HgNbSe₃ (mercury niobium selenide) (space group P1) / r2SCAN+rVV10 / formation energy per atom -0.66 eV per atom
Ag2TcBr6 (space group P-31m) / r²SCAN / formation energy per atom -0.51 eV per atom
CsNiO₂ (cesium nickel oxide) (space group C2/c) / r²SCAN / formation energy per atom -1.19 eV per atom
CaAgCuCl4 (space group C2/m) / r²SCAN / formation energy per atom -1.50 eV per atom